First-principles data

strontium titanium oxide in P6₃/mmc | r²SCAN (remark: has imaginary modes) | lowest phonon frequency ω_min (imaginary shown as negative): -93 cm-1 | phonon cutoff frequency: 869 cm-1